Calculated properties

Calculations on substitutional C on the N site (C<sub>N</sub>) in Zr<sub>6</sub>N (space group C2/m) (1 in every 4 substituted) with r2SCAN+SOC yield a density of states within about 0.4 eV of the Fermi level of 0.836 states/eV per atom. With optB88-vdW, we obtain for a ScAl<sub>2</sub>(10-10) slab (space group P6<sub>3</sub>/mmc) (4.6 Å thick film) (remark: doubtful: it includes the strain energy of another functional's geometry) a surface energy of 1.35 J/m2. Calculations on L12 TiIr<sub>3</sub> (space group Pm-3m) with SCAN yield a density of states within about 0.4 eV of the Fermi level of 0.677 states/eV per atom. With PBEsol, we obtain for Na<sub>3</sub>Ag<sub>2</sub>AuC<sub>6</sub> (space group C2/m) a mean electronic relative permittivity of 4.513 and a long-wavelength refractive index (mean over directions) of 2.124. With HSE06, we obtain for neutral Te on the Se site (Te<sub>Se</sub>) (site 2 of 2) in Cd<sub>5</sub>S<sub>2</sub>Se<sub>2</sub>Te (space group P1) (30 atoms per supercell) a calculated widest gap near the Fermi level of 1.302 eV and a calculated gap between filled and empty levels of 1.302 eV. Calculations on a La<sub>5</sub>FeAg<sub>2</sub>(010) slab (space group Pbam) (12.2 Å thick film) with HISS yield a calculated band gap of 0.00 eV. Calculations on a neutral Ge vacancy (site 2 of 7) in Sn6Ge7Si3 (space group Pm) (32-atom cell, from the pure elements) with LDA (remark: doubtful: it includes the strain energy of another functional's geometry) yield a formation energy of 2.19 eV. Calculations on a neutral Al-on-As antisite in InAlAsSb (space group P3m1) (36-atom cell) with PBEsol (remark: doubtful) yield a net spin moment of the cell of 0.248 μB and a largest spin moment on one atom of 0.029 μB. With r²SCAN, we obtain for a HfPdNi(110) slab (space group I4mm) (11.6 Å thick film) a surface energy of 1.70 J/m2. With r²SCAN, we obtain for a Th<sub>2</sub>Pd<sub>2</sub>In(100) slab (space group P4/mbm) (11.7 Å thick film) a surface energy of 1.56 J/m2. With HSEsol, we obtain for Co<sub>5</sub>Pt<sub>2</sub> (space group C2/m) a density of states within about 0.2 eV of the Fermi level of 0.351 states/eV per atom, a spin polarisation near the Fermi level of -38.51 % and a largest spin moment on one atom of 2.145 μB. Calculations on a neutral Al-on-Ni antisite in Pt3NiAl5 (space group P3m1) (36-atom cell) with r²SCAN yield a density of states within about 0.4 eV of the Fermi level of 0.444 states/eV per atom. Calculations on an elpasolite Cs<sub>2</sub>NaFeCl<sub>6</sub>(110) slab (14.5 Å thick film) with HSE06 yield an electron affinity of 4.70 eV. Calculations on Sr<sub>8</sub>S<sub>2</sub>Te<sub>5</sub>Se (space group Immm) with HSE06 yield a calculated band gap of 2.57 eV. Calculations on a Co<sub>2</sub>Ni<sub>2</sub>Cu(10-10) slab (space group P-3m1) (6.4 Å thick film) with PBEsol yield a net magnetic moment of 0.95 μB/atom. Calculations on CdHg<sub>2</sub>Zn<sub>2</sub>S<sub>5</sub> (space group R3m) with PET-OMat-S (machine-learned potential) yield an elastic constant C44 of 19.19 GPa, a Poisson's ratio (Hill average) of 0.334, a longitudinal speed of sound in a polycrystal of 3.878 km/s, a transverse speed of sound in a polycrystal of 1.934 km/s and an elastic Debye temperature of 224.0 K. With HSE06, we obtain for a Hg<sub>2</sub>Zn<sub>3</sub>Se<sub>3</sub>Te<sub>2</sub>(11-20) slab (space group R3m) (6.3 Å thick film) an ionization energy of 5.83 eV. With r²SCAN, we obtain for Li<sub>6</sub>VSbO<sub>8</sub> (space group P2) a formation energy of -2.31 eV/atom. With PBEsol, we obtain for the neutral Sc vacancy (V<sub>Sc</sub>) (11-fold site) in Sc<sub>2</sub>Pd<sub>3</sub>Sn<sub>2</sub> (space group R3m) (28-atom supercell, elemental reference states) a formation energy of 3.05 eV. With r²SCAN, we obtain for substitutional Si on the In site (Si<sub>In</sub>) in HfFeRhIn (space group F-43m) (1 in every 8 substituted) a substitution energy of -0.46 eV. Calculations on HfTiPdCu (space group P4mm) with r²SCAN yield a formation energy of -0.39 eV/atom. With r²SCAN, we obtain for substitutional S on the P site (S<sub>P</sub>) in chalcopyrite CdGeP<sub>2</sub> (space group I-42d) (1 in every 16 substituted) a lattice constant a of 5.759 Å, a lattice constant c of 10.92 Å, a mean distance from the doped site to its 4 nearest neighbours of 2.541 Å and a change in volume per atom of 0.745 %. Calculations on a Ga<sub>2</sub>Al<sub>2</sub>NP<sub>3</sub>(11-20) slab (space group R3m) (3.7 Å thick film) with r2SCAN+D3(BJ) yield a surface energy of 0.63 J/m2. Calculations on FeNi<sub>2</sub>W (space group P4/mmm) with r²SCAN (remark: doubtful: the cell and its end members may not have kept one structure) yield an energy of mixing from Fe3W and Ni3W in the Pm-3m structure of -58.78 meV/atom.